First-principles data

3C-silicon carbide [F-43m, #216], Pt_Si defect, 3C polytype, charge +1, spin 1/2, about C1 symmetry, nucleus: C with 3 Si at 1.86 to 1.91 Å and 1 Pt at 2.02 Å, 2.02 Å from the atom with the most spin / hybrid DFT (HSE06) / principal ¹³C hyperfine coupling constant of smallest magnitude: 0.07 MHz / intermediate-magnitude principal value of the ¹³C hyperfine tensor: 1.80 MHz / ¹³C hyperfine tensor eigenvalue with the largest absolute value: 37.6 MHz / part of the ¹³C hyperfine constant a_iso due to core-electron spin polarization: -12.7 MHz